DFT results

With B3LYP-D4/C-PCM with 12 explicit outer waters, we obtain for aqueous [Ga(NH3)3(OH)(H2O)2]²⁺ (octahedral, singlet) a mean length of the Ga–ammine bonds of 2.065 Å, a mean bond length ⟨Ga–OH⟩ of 1.949 Å, a mean Ga–O(water) bond distance of 2.106 Å, a number of H-bonds donated to outer-shell waters of 9 and a number of hydrogen bonds accepted from outer-sphere water molecules of 3.